## monoclinic HfO2 (P21/c) alloyed with Gd and Nb at 6.25% and 6.25% of the metal sites, respectively, fully relaxed, single Hf28Gd2Nb2O64 SQS
r2SCAN+rVV10 results
mean static permittivity (at fixed strain): 18.5
lowest principal static permittivity (at fixed strain): 14.8
middle principal static permittivity (at fixed strain): 19.5
highest principal static permittivity (at fixed strain): 21.1

## the Σ5 (001) twist grain boundary in bcc Nb
LAK + Landauer transport results
remark: the same calculation in r2SCAN missed its lab check
specific resistance: 0.721 fΩ m²
mean electron reflection probability: 57.9 %
Landauer conductance per area: 0.8028 ×10¹⁵ S/m²

## amorphous SiO2 with a surface OH density of 4.1 nm⁻², etch step (*O)2SiF2 + HF(g) + iPrOH(g) → (*O)SiF3 + *OH + CH3(CH(CH3)(OH))(g) (HF breaking the Si-O back bond, with iPrOH as the proton's relay; once the site has reacted with 1 HF), Si center, neighbors before reaction F (1.57 Å), F (1.58 Å), O (1.60 Å) and O (1.61 Å), scission of the 1.61 Å bond, 1.45 nm² cell
r2SCAN+rVV10 results
remark: one patch of a glass that a learned potential made; one site of one small amorphous model; the surface is metastable, as it has a lower form
zero-point correction to the activation barrier (from the adsorbed state): -0.03 eV
zero-point correction to the transition-state energy (relative to the separated reactants): 0.11 eV
zero-point correction to the co-adsorption energy of both molecules before reaction: 0.14 eV
zero-point correction to the reaction energy (from the separated reactants to the separated products): 0.10 eV

## tetragonal (P42/nmc) ZrO2 with Al on 3.12% of the cation sites and F on 1.56% of the anion sites, stress-free, one quasi-random Zr31AlO63F cell
HSE06 results
remark: the same calculation in r2SCAN+rVV10 missed its lab check
mean static permittivity (at fixed strain): 49.0
lowest principal static permittivity (at fixed strain): 18.8
middle principal static permittivity (at fixed strain): 63.8
highest principal static permittivity (at fixed strain): 64.5

## Bi2Zr in Pnnm, #58, crystal structure from r2SCAN, cell edges c, a, b in order of increasing length
LAK + Boltzmann transport with a constant relaxation time results
remark: the same calculation in r2SCAN missed its lab check on Hall coefficients for a constant mean free path; without dispersion, so weakly bound layers or chains may lie too far apart; the mean Hall coefficient's sign depends on the scattering that is assumed; so anisotropic that a polycrystal's value can lie far from the mean
ordinary weak-field Hall coefficient at 295 K (negative if electron-like) (field along a): -10.6 ×10⁻¹⁰ m³/C
ordinary weak-field Hall coefficient at 295 K (negative if electron-like) (field along b): -21.6 ×10⁻¹⁰ m³/C
ordinary weak-field Hall coefficient at 295 K (negative if electron-like) (field along c): -34.6 ×10⁻¹⁰ m³/C
ordinary weak-field Hall coefficient at 295 K (negative if electron-like) (averaged over directions): -22.3 ×10⁻¹⁰ m³/C

## amorphous mixed oxide of indium, gallium and zinc in the atomic proportions 3:1:1, O atom (bonded to 3 In; 2.47 Å from the defect) at an O vacancy holding two H (charge +2; as one H on metal and a hydroxyl; the missing O was bonded to 3 In; nearest metals In at 1.8 Å, In at 2.5 Å, In at 2.7 Å, Zn at 3.3 Å and In at 3.5 Å)
HSE06 on r2SCAN geometries results
remark: such values missed their lab check; a learned potential made the glass
quadrupole coupling C_Q of ¹⁷O: 5.11 MHz

## Si(100)-(2×1), with one F on each dimer atom, etch step (*Si)2(*SiF)Si• + CH2F2(g) → (*Si)2(*SiF)SiF + CH2F(g) (the dangling bond taking F from CH2F2), 1.18 nm² cell
HSE06-D3(BJ)//r2SCAN+rVV10 with a ωB97M-V cluster correction results
remark: not checked against measurements
adsorption energy before reaction (negative if bound): -0.37 eV
reaction energy (from the separated reactants to the separated products): -0.51 eV
reaction energy (from the separated reactants to the adsorbed products, before desorption): -0.83 eV
desorption energy of the gaseous product: 0.32 eV

## dissociation of SiHN(C(CH3)(NCH(CH3)2))(CH(CH3)2)* into iPr-amd* and SiH* on the Cu(111) surface, iPr-amd: N,N'-diisopropylacetamidinate
harmonic transition-state theory on RPBE//rev-vdW-DF2 results
log10 of the forward rate constant in s⁻¹ (200 °C): 2.3
log10 of the forward rate constant in s⁻¹ (300 °C): 4.1
log10 of the forward rate constant in s⁻¹ (400 °C): 5.4
log10 of the backward rate constant in s⁻¹ (300 °C, per site at unit coverages): 8.4

## ZrO2:Al (Pca2₁, 6.25% cation-site substitution, 1.56% of O sites vacant for charge balance), (001) layer strained biaxially by +1%, random alloy modelled by a single Zr30Al2O63 SQS, no domain walls, long axis as 1 and polarization direction as 3, fluorite taken as the nonpolar reference
r2SCAN results
remark: not checked against measurements; the polar phase is strongly distorted
elastic constant C11: 251 GPa
elastic constant C22: 364 GPa
elastic constant C33: 373 GPa
elastic constant C23: 125 GPa
elastic constant C13: 81 GPa
elastic constant C12: 90 GPa

## the reaction Ti(NH2)CpCl* → TiCpCl* + NH2* on N/Ti-terminated TiN(100)
RPBE//rev-vdW-DF2 results
activation barrier from the adsorbed reactant: 1.21 eV

## SiCl2/NiSi(010) (Ni/Si-terminated, axis convention b < a < c)
r2SCAN+rVV10//rev-vdW-DF2 results
remark: the same calculation in rev-vdW-DF2 missed its lab check
adsorption energy (negative if bound): -3.19 eV
formation energy (against HCl(g), SiH4(g) and H2(g)): -3.10 eV

## clean (110) surface of NiAl, reaction Hf(NMe2)4 → Hf(NMe2)3* + NMe2* (Hf(NMe2)4 = tetrakis(dimethylamido)hafnium), supercell area of 0.92 nm²
RPBE//r2SCAN+rVV10 results
remark: not checked against measurements
reaction energy (from the separated reactants to the adsorbed products): 1.39 eV

## O⁻ production by DEA to gas-phase ClNO with NCl as the neutral fragment
B2GP-PLYP-D3(BJ)//ωB97X-D3(BJ) results
remark: not checked against measurements
thermochemical threshold energy at 0 K: 3.82 eV

## O vacancy with added S near the amorphous Al2O3/amorphous InGaZnO4 interface, d_int = 2.0 Å (in a-Al2O3, from interface #1)
HISS results
remark: one site in one model; shallow levels aren't counted
stable charge with the Fermi level at the VBM of amorphous InGaZnO4: 2 e
stable charge with the Fermi level at the CBM of amorphous InGaZnO4: 0.00 e

## aqueous equilibrium [In(SO4)(H2O)5]⁺ + SO4²⁻ ⇌ [In(SO4)2(H2O)4]⁻ + H2O, ligand, in any protonation state: sulfate
r2SCAN-D4/SMD//B3LYP-D4 with 12 explicit outer waters results
remark: the same calculation in ωB97M-V/SMD missed its lab check; the method's mean absolute error on like measurements is 1.9 log units
log10 of the binding constant at 25 °C: -0.1

## a-InGaZnO4 cooled at a rate of 270 × 10¹² K/s, O atom (neighbours Zn at 1.88 Å (which has 4 O), Zn at 1.92 Å (4 O), Zn at 1.98 Å (4 O), Zn at 2.14 Å (5 O); 3.51 Å from the defect) at an O vacancy (charge 0; the missing O was bonded to 1 In, 1 Ga and 2 Zn; nearest metals Zn at 1.7 Å, Zn at 1.7 Å, Ga at 1.7 Å, In at 2.4 Å and In at 3.4 Å)
LAK ΔSCF on r2SCAN geometries results
remark: not checked against measurements; a learned potential made the glass; includes a lasting rearrangement of the glass
core-level O 1s binding-energy shift (relative to its element's mean in the defect-free film): -0.36 eV

## anatase TiO2 with 1 Al for Ti and 1 P for Ti in 8 formula units, lowest arrangement found, stress-free, space group P1, the ideal anatase cell's axes a ≤ b
PBEsol results
remark: the same calculation in r2SCAN+rVV10 missed its lab check; the cell is polar, so this may be a frozen ferroelectric's response
soft-mode frequency along a: 119 cm-1
soft-mode frequency along b: 111 cm-1
soft-mode frequency along c: 249 cm-1
soft-mode share of the ionic permittivity along a: 0.10
soft-mode share of the ionic permittivity along b: 0.14
soft-mode share of the ionic permittivity along c: 0.18

## amorphous Si2N2O with NH2, OH and NH surface densities of 1.7, 3.4 and 3.4 nm⁻², respectively, etch step (*NH)(*O)SiF2 + H2O(g) → (*O)SiF2(OH) + *NH2 (H2O breaking the Si-N back bond; once the site has reacted with 1 HF), at the Si that starts bonded to F at 1.58, F at 1.60, O at 1.62 and N at 1.68 Å, whose 1.68 Å bond breaks, 1.18 nm² cell
rev-vdW-DF2//r2SCAN+rVV10 results
remark: not checked against measurements; one patch of a glass that a learned potential made; one site of one small amorphous model; the surface is metastable, as it has a lower form
adsorption energy before reaction (negative if bound): -0.58 eV
reaction energy (from the separated reactants to the product, at the best site found): 0.60 eV

## gaseous Al(NH3), name: amminealuminium
CCSD(T)//ωB97X-D3(BJ) results
remark: not checked against measurements
anion vertical detachment energy (the anion is in loosely held pieces): 0.58 eV

## reaction SiCl2* → SiCl* + Cl* on Si-terminated ZrSi2(021) (axes c < a < b)
harmonic transition-state theory on rev-vdW-DF2 results
remark: this method missed its lab check on barriers; the saddle is mainly another motion than the bond's breaking
log10 of the forward rate constant in s⁻¹ (200 °C): 10.0
log10 of the forward rate constant in s⁻¹ (300 °C): 10.4
log10 of the forward rate constant in s⁻¹ (400 °C): 10.7
log10 of the backward rate constant in s⁻¹ (300 °C, per site at unit coverages): 2.9
log10 of the reaction probability per collision from the gas (300 °C): 0.0

## rutile TiO2, point defect Mo_i, atoms exchanged with reservoirs of the pure elements
rev-vdW-DF2 with HSE06 band edges results
remark: a lower state may be missing; an unsure finite-size correction; not checked against measurements
formation energy with Fermi level in mid gap: -3.13 eV
most stable charge with Fermi level in mid gap: 6 e

## Cu(111)–Ir(111) junction of two fcc metals, listed from the bottom up, coherent, strained by up to 3.8%, close-packed rows parallel
PBEsol + spin-orbit coupling + Landauer transport results
remark: the same calculation in r2SCAN missed its lab check; an idealized interface
specific resistance: 0.469 fΩ m²
mean electron reflection probability (incident from the lower Cu): 23.2 %
mean electron reflection probability (incident from the upper Ir): 56.2 %
Landauer conductance per area: 0.8462 ×10¹⁵ S/m²

## gas-phase reaction Sn(NMe2)(OH)3 → Sn(NMe2)(OH)2 + OH
a collision-limit estimate on ωB97M(2)//PBE0-D3(BJ) results
remark: not checked against measurements
log10 of an upper bound on the high-pressure rate constant in s⁻¹ (200 °C): -22.3
log10 of an upper bound on the high-pressure rate constant in s⁻¹ (300 °C): -15.2
log10 of an upper bound on the high-pressure rate constant in s⁻¹ (400 °C): -10.3

## wurtzite AlN with O replacing N at the 180° domain wall on (10-10), IDB* zigzag inversion boundary, net charge +1 on the defect, defect density on the wall 1 per 93 Å², wall moving as a whole flat front
r2SCAN on r2SCAN+rVV10 geometries results
remark: not checked against measurements
barrier for the same area of wall without the defect: 3.110 eV

## two-atom system of uncharged Cl and Sc in free space, lowest-energy electronic solution found, head-on encounter, energy as E_CM
scalar-relativistic Hartree-Fock results
remark: not checked against measurements
distance of closest approach (at 1 eV): 1.763 Å
distance of closest approach (at 3 eV): 1.684 Å
distance of closest approach (at 10 eV): 1.511 Å
distance of closest approach (at 30 eV): 1.269 Å
distance of closest approach (at 100 eV): 0.957 Å
distance of closest approach (at 300 eV): 0.715 Å

## •O≡Hf3 center near the interface of a-HfO2 with single-layer MoS2, 2.0 Å into the amorphous HfO2 from interface 1, Fermi level at the VBM of monolayer MoS2, against H2 molecules
HISS results
remark: one site in one model; not checked against measurements
formation energy from the H-passivated site (charge -1): 2.87 eV

## ZrO2:Gd (Pca2₁, 6.25% cation-site substitution, 1.56% of O sites vacant for charge balance), epitaxially strained to the (001) plane of the polar phase at +3% biaxial strain, in its own lowest-energy orientation, single Zr30Gd2O63 SQS
PBEsol results
remark: not checked against measurements
energy relative to the polar Pca21 film: -22.4 meV per formula unit

## Hf(HN(CH3)2)(N(CH3)2)2CpN adsorbed on Hf/N-terminated HfN(100)
rev-vdW-DF2 results
remark: the program warned about an electronic state
Hf-C bond length within the adsorbate: 2.83 Å
longest C-C bond length within the adsorbate: 1.44 Å

## surface reaction CH3CH(CH3)OH_ads → CH3CH(CH3)O_ads + H_ads on Ir(111) with 11.6 × 10¹⁴ cm⁻² of preadsorbed F, A = 1.03 nm²
rev-vdW-DF2 results
remark: this method missed its lab check on clean surfaces' barriers; any barrier to entering the layer is left out
energy of the transition state relative to the gas-phase reactant: -0.89 eV

## (0001) surface of β-Si3N4 bearing 6.0 NH2 and 6.0 NH per square nanometer, band of the C-H stretch of CH3 bonded to N (the lower in wavenumber of 2 such; 2 modes per cell) at the reacting site after the step N-H* + SiMe3(NMe2) → N-SiMe2(NMe2)* + CH4, simulation cell of 1.5 nm²
PBEsol results
remark: not checked against measurements; the product may have lower forms; rough, from few k-points
infrared intensity (per cell, summed over both in-plane directions): 73 km/mol

## uncoated Cu2O(111) substrate, ordered monolayer of the thiol C11H25NS (R-SH → RS* + H*, R = 11-aminoundecyl, H* on a surface anion), Γ = 4.84 molecules nm⁻², 3/cell
rev-vdW-DF2 results
remark: not checked against measurements; a non-stoichiometric surface may be more stable; the molecules pull a cation off the surface, and may etch it
reaction energy per molecule (from the uncoated surface and the gas, negative if favourable): -2.64 eV
reaction energy per area (from the uncoated surface and the gas, negative if favourable): -12.8 eV/nm²

## two-atom system of uncharged Zn and Sr in free space, spin treatment: unrestricted, state: lowest found
scalar-relativistic r2SCAN results
expectation value of S² (0.25 Å apart): 2.00
expectation value of S² (0.3 Å apart): 0.00
expectation value of S² (0.35 Å apart): 0.00
expectation value of S² (0.4 Å apart): 0.00
expectation value of S² (0.45 Å apart): 0.00
expectation value of S² (0.5 Å apart): 0.00